First-principles data

With LAK, we obtain for Sc2GaN3 (space group P-3m1, trigonal) a hole mass (harmonic mean over directions) of 0.752 m_e.

Calculations on ordered In0.2Ga0.8N (space group I-4, tetragonal) with LDA yield a hole mass (harmonic mean over directions) of 0.306 m_e.

With r²SCAN, we obtain for In5GaN6 (space group P31m, trigonal) (remark: doubtful: the gap is so narrow that the bands may be inverted) a hole mass (harmonic mean over directions) of 0.126 m_e.

With PBE+D3(BJ), we obtain for ordered ZnSe0.6Te0.4 (space group Imm2, orthorhombic) (+2% uniaxial strain along [001], other dimensions held) a hole mass (harmonic mean over directions) of 0.386 m_e, an energy relative to the unstrained cell of 2.444 meV/atom and a uniaxial stress, positive in tension of 1.493 GPa.

Calculations on Cs2PdC2 (space group P-3m1, trigonal) with r²SCAN (remark: doubtful) yield a hole mass (harmonic mean over directions) of 0.614 m_e.

With PBEsol, we obtain for Pb6Se5Te (space group P-6m2, hexagonal) a hole mass (harmonic mean over directions) of 0.283 m_e.

With PBE, we obtain for Cu2GeO2 (space group C2/c, monoclinic) (remark: doubtful) a hole mass (harmonic mean over directions) of 1.374 m_e.

Calculations on T2-MgAl2C2 with PBE yield a hole mass (harmonic mean over directions) of 0.611 m_e.

With PBEsol, we obtain for K6AuCuO2 (space group P-6m2) (remark: doubtful) a hole mass (harmonic mean over directions) of 3.274 m_e.

Calculations on K4ZrCO6 (space group C2, monoclinic) (on the lattice of K4TiCO6) with PBEsol yield a hole mass (harmonic mean over directions) of 3.213 m_e.

With r²SCAN, we obtain for InSc2BN4 (space group Cm, monoclinic) (+1.5% biaxial strain in the (010) plane) (remark: doubtful) a hole mass (harmonic mean over directions) of 0.339 m_e.

Calculations on ZrSnGe2O8 (space group Cmmm) with PBEsol yield a hole mass (harmonic mean over directions) of 1.539 m_e, a shear modulus (Hill average) of 105.0 GPa, a Young's modulus (Hill average) of 270.6 GPa, a Poisson's ratio (Hill average) of 0.289 and a longitudinal speed of sound in a polycrystal of 7.621 km/s.

With PBEsol, we obtain for a 2D sheet of LiSbBr4 (remark: doubtful) a hole mass (harmonic mean over directions) of 1.016 m_e.

Calculations on In2Ga6Te3Se5 (space group P3m1) (at 1 GPa) with vdW-DF-cx yield a hole mass (harmonic mean over directions) of 0.100 m_e.

Calculations on β-germanium(IV) nitride (space group P63/m, hexagonal) (+2.25% uniaxial strain along [1-100]) with LDA (remark: doubtful) yield a hole mass (harmonic mean over directions) of 4.553 m_e.

Calculations on InGa2AlO6 (space group R3) (-3% biaxial strain in the (0001) plane) with PBE+D3 (remark: doubtful) yield a hole mass (harmonic mean over directions) of 2.170 m_e.

With PBE, we obtain for HfZr2SiO8 (space group I-4) (+1.5% shear strain between [001] and [100]) a hole mass (harmonic mean over directions) of 2.236 m_e, an energy relative to the unstrained cell of -0.073 meV/atom and a shear stress of -0.136 GPa.

Calculations on La4LuSc3O12 (space group P-1) (+1.5% shear strain between [010] and [100]) with PBEsol (remark: doubtful) yield a hole mass (harmonic mean over directions) of 1.103 m_e.

With LDA, we obtain for ScGaAlN3 (space group P3m1) (+3.6% shear strain between [1-100] and [11-20]) a hole mass (harmonic mean over directions) of 0.597 m_e.

With PBEsol, we obtain for ordered Mg0.5Zn0.5O (space group Cm, monoclinic) (+1% biaxial strain in the (010) plane, other dimensions held) (remark: doubtful) a hole mass (harmonic mean over directions) of 0.878 m_e.

With PBE, we obtain for AgLaTe2 (space group R-3m, rhombohedral) a hole mass (harmonic mean over directions) of 0.481 m_e.

With r²SCAN, we obtain for MgLaYO4 (space group I4mm, tetragonal) (remark: doubtful) a hole mass (harmonic mean over directions) of 1.717 m_e.

With r²SCAN, we obtain for ordered Ga0.5Al0.5P0.25As0.75 (space group P-4m2, tetragonal) (+1% biaxial strain in the (001) plane) a hole mass (harmonic mean over directions) of 0.273 m_e, an energy relative to the unstrained cell of 1.789 meV/atom and a mean in-plane stress, positive in tension of 1.254 GPa.

Calculations on InAl5N6 (space group Cm, monoclinic) (+2.4% biaxial strain in the (100) plane, other dimensions held) with PBEsol (remark: doubtful) yield a hole mass (harmonic mean over directions) of 0.943 m_e.

Calculations on ordered Zr0.5Ti0.5CoAs (space group P-4m2, tetragonal) with PBEsol yield a hole mass (harmonic mean over directions) of 1.099 m_e, a shear modulus (Hill average) of 92.75 GPa, a Young's modulus (Hill average) of 236.1 GPa, an elastic constant C11 of 298.3 GPa and an elastic constant C12 of 112.5 GPa.

With PBEsol, we obtain for TiNiGe half-Heusler a hole mass (harmonic mean over directions) of 0.877 m_e, a shear modulus (Hill average) of 91.19 GPa, a Young's modulus (Hill average) of 230.5 GPa, an elastic constant C11 of 267.7 GPa and an elastic constant C12 of 109.9 GPa.

Calculations on Pb2ZrTiO6 (space group Pmm2) with LDA (remark: doubtful) yield a hole mass (harmonic mean over directions) of 0.497 m_e.

With r²SCAN, we obtain for ordered Cd0.5Zn0.5Te (space group P3m1, trigonal) a hole mass (harmonic mean over directions) of 0.270 m_e.

Calculations on HfSiC2 (space group P63mc, hexagonal) with PBEsol yield a hole mass (harmonic mean over directions) of 1.197 m_e.

Calculations on a sheet of PtTe2 with PBE+SOC yield a hole mass (harmonic mean over directions) of 0.377 m_e.

Calculations on ordered Ga0.25Al0.75N (space group Pm, monoclinic) (+2% biaxial strain in the (010) plane) with PBEsol yield a hole mass (harmonic mean over directions) of 0.646 m_e, an energy relative to the unstrained cell of 10.56 meV/atom and a mean in-plane stress, positive in tension of 7.828 GPa.

With PBEsol, we obtain for ordered Ga0.75Al0.25P0.25As0.75 (space group R3m, rhombohedral) (+2% biaxial strain in the (0001) plane) a hole mass (harmonic mean over directions) of 0.123 m_e, an energy relative to the unstrained cell of 8.518 meV/atom and a mean in-plane stress, positive in tension of 3.093 GPa.